With r2SCAN+rVV10, we obtain for B_Ga at the 180° (11-20) domain wall in wurtzite GaN (a-plane (armchair) inversion domain boundary, q = 0, one defect in every 114 Å² of boundary, no bowing during motion) (remark: not checked against measurements) an activation energy of the single wall step that crosses the defect, taken in the easier direction of 2.245 eV, a barrier to the wall stepping through the defect in the less favorable direction of 2.245 eV, an overall activation energy for the domain wall to cross the defect, easier direction of 2.519 eV, an overall energy barrier for the domain wall to pass the defect, harder direction of 2.519 eV and a barrier to domain-wall motion in the defect-free reference, same wall area of 2.263 eV.
Calculations on an O vacancy at the 180° domain wall on (100) in polar orthorhombic (Pca2₁) ZrO2 (tetragonal-reversed, polar-in-register wall, charge 0, position (0.25, 0.25, 0.25) of the non-polar parent unit cell, 4-fold coordinated O, one defect every 51 Å² of wall, wall advancing by O crossing the cation plane) with r2SCAN+rVV10 (remark: not checked against measurements) yield an activation energy of the single wall step that crosses the defect, taken in the easier direction of 0.055 eV, a barrier to the wall stepping through the defect in the less favorable direction of 0.181 eV, an overall activation energy for the domain wall to cross the defect, easier direction of 0.185 eV, an overall energy barrier for the domain wall to pass the defect, harder direction of 0.189 eV and a barrier to domain-wall motion in the defect-free reference, same wall area of 0.077 eV.
With r2SCAN+rVV10, we obtain for Ce in place of Hf at the 180° domain wall on (100) in polar orthorhombic (Pca21) HfO2 (with the tetragonal pattern reversed and the polar layers in register, charge 0, defect at (0, 0, 0) of the non-polar parent's cell, one defect per 51 Å² of wall, wall moving with oxygen crossing the cation plane) (remark: not checked against measurements) an activation energy of the single wall step that crosses the defect, taken in the easier direction of 0.007 eV, a barrier to the wall stepping through the defect in the less favorable direction of 0.259 eV, an overall activation energy for the domain wall to cross the defect, easier direction of 0.388 eV, an overall energy barrier for the domain wall to pass the defect, harder direction of 0.430 eV and a barrier to domain-wall motion in the defect-free reference, same wall area of 0.097 eV.
With r2SCAN on r2SCAN+rVV10 geometries, we obtain for an O vacancy at the 180° domain wall on (010) in polar orthorhombic (Pca2₁) HfO2 (with the tetragonal pattern kept and the polar layers in register, at -2% biaxial strain across the polar axis, charge 0, defect at (0.25, 0.75, 0.25) of the non-polar parent's cell, 3-fold O site, one defect per 52 Å² of wall, wall moving with oxygen staying in its cation tetrahedron) (remark: not checked against measurements) an activation energy of the single wall step that crosses the defect, taken in the easier direction of 0.081 eV, a barrier to the wall stepping through the defect in the less favorable direction of 0.081 eV, an overall activation energy for the domain wall to cross the defect, easier direction of 0.256 eV, an overall energy barrier for the domain wall to pass the defect, harder direction of 0.257 eV and a barrier to domain-wall motion in the defect-free reference, same wall area of 0.190 eV.
Calculations on the Fe_Ti–V_O defect complex at the 180° (100) domain wall in tetragonal BaTiO3 (a and b axes locked to SrTiO3, migration of a wall held planar, one defect pair per 65 Å² of wall, overall charge +1, nonpolar parent-cell positions (0.5, 0.5, 0.5) and (0, 0.5, 0.5)) with HSE06 on r2SCAN+rVV10 geometries (remark: not checked against measurements; uncorrected for its images' field, which can attract the wall; may not be converged with the cell's length) yield an activation energy of the single wall step that crosses the defect, taken in the easier direction of 0.249 eV, a barrier to the wall stepping through the defect in the less favorable direction of 0.286 eV, an overall activation energy for the domain wall to cross the defect, easier direction of 0.480 eV and an overall energy barrier for the domain wall to pass the defect, harder direction of 0.493 eV.